Within r²SCAN with HSE06's shift, Sn0.55In0.23Zn0.13Hf0.09O1.76 glass (remark: a learned potential made the glass) is found to have a calculated optical band gap (Tauc) of 2.43 eV and a n (λ = 633 nm) of 2.065.
Within r²SCAN with HSE06's shift, silicon strontium oxynitride glass (Si0.62Sr0.38O1.198N0.281) (remark: a learned potential made the glass) is found to have a calculated optical band gap (Tauc) of 5.42 eV and a n (λ = 633 nm) of 1.695.
Within r²SCAN with HSE06's shift, hafnium zirconium oxynitride glass (Hf0.67Zr0.33O0.839N0.774) (remark: a learned potential made the glass) is found to have a calculated optical band gap (Tauc) of 3.09 eV and a n (λ = 633 nm) of 2.530.
Within r²SCAN with HSE06's shift, Ta0.94Si0.06O2.47 glass (remark: a learned potential made the glass) is found to have a calculated optical band gap (Tauc) of 4.71 eV and a n (λ = 633 nm) of 2.059.
SiGeOx glass (Si:Ge = 81:19) was studied in r²SCAN with HSE06's shift (remark: a learned potential made the glass), where its calculated optical band gap (Tauc) equals 6.03 eV and its n (λ = 633 nm) equals 1.509.
silicon barium oxynitride glass (Si0.65Ba0.35O1.023N0.418) was studied in r²SCAN with HSE06's shift (remark: a learned potential made the glass), where its calculated optical band gap (Tauc) equals 4.98 eV and its n (λ = 633 nm) equals 1.767.
Within r²SCAN with HSE06's shift, silicon zirconium oxynitride glass (Si0.83Zr0.17O0.24N1.173) (remark: a learned potential made the glass) is found to have a calculated optical band gap (Tauc) of 3.56 eV and a n (λ = 633 nm) of 2.123.
Se-As glass (30 at.% As, balance Se) was studied in r²SCAN with HSE06's shift (remark: a learned potential made the glass; this method failed a lab check: Tauc gap, between like materials), where its calculated optical band gap (Tauc) equals 1.50 eV.
Al0.7Li0.18Si0.12O1.38 glass was studied in r²SCAN with HSE06's shift (remark: a learned potential made the glass), where its calculated optical band gap (Tauc) equals 5.83 eV and its n (λ = 633 nm) equals 1.617.
La0.5Nb0.5O2 glass was studied in r²SCAN with HSE06's shift (remark: a learned potential made the glass), where its calculated optical band gap (Tauc) equals 4.60 eV and its n (λ = 633 nm) equals 2.098.
Within r²SCAN with HSE06's shift, lanthanum aluminum oxynitride glass (La0.61Al0.39O0.614N0.59) (remark: a learned potential made the glass) is found to have a calculated optical band gap (Tauc) of 3.15 eV and a n (λ = 633 nm) of 2.288.
Within r²SCAN with HSE06's shift, In0.57Si0.25W0.18O1.9 glass (remark: a learned potential made the glass) is found to have a calculated optical band gap (Tauc) of 3.85 eV and a n (λ = 633 nm) of 1.914.